Calculated properties

Q: What does r2SCAN+rVV10 give for a-Ge6Te59Se35 (remark: a learned potential made the glass; this method failed its lab check; its conductivities tend to be low)?
A: The Allen-Feldman thermal conductivity (100 K) is 0.128 W/(m K), the Allen-Feldman thermal conductivity (150 K) is 0.132 W/(m K), the Allen-Feldman thermal conductivity (200 K) is 0.133 W/(m K), the Allen-Feldman thermal conductivity (250 K) is 0.134 W/(m K), the Allen-Feldman thermal conductivity (400 K) is 0.135 W/(m K) and the Allen-Feldman thermal conductivity (500 K) is 0.135 W/(m K).

Task: estimate the r2SCAN+rVV10 result for amorphous 38.3Al2O3–34MgO–24.1SiO2–3.5B2O3 (mol%) (remark: a learned potential made the glass; this method failed its lab check; its conductivities tend to be low).
Answer: Allen-Feldman thermal conductivity (600 K) 1.52 W/(m K)

Q: What does r2SCAN+rVV10 give for amorphous As30Te56Se14 (remark: a learned potential made the glass; this method failed its lab check; its conductivities tend to be low)?
A: The Allen-Feldman thermal conductivity (100 K) is 0.128 W/(m K), the Allen-Feldman thermal conductivity (150 K) is 0.132 W/(m K), the Allen-Feldman thermal conductivity (200 K) is 0.134 W/(m K), the Allen-Feldman thermal conductivity (250 K) is 0.135 W/(m K), the Allen-Feldman thermal conductivity (400 K) is 0.135 W/(m K) and the Allen-Feldman thermal conductivity (500 K) is 0.136 W/(m K).

Q: What does r2SCAN+rVV10 give for amorphous 57In2O3–33Ga2O3–10Al2O3 (mol%) (remark: a learned potential made the glass; this method failed its lab check; its conductivities tend to be low)?
A: The Allen-Feldman thermal conductivity (600 K) is 0.890 W/(m K).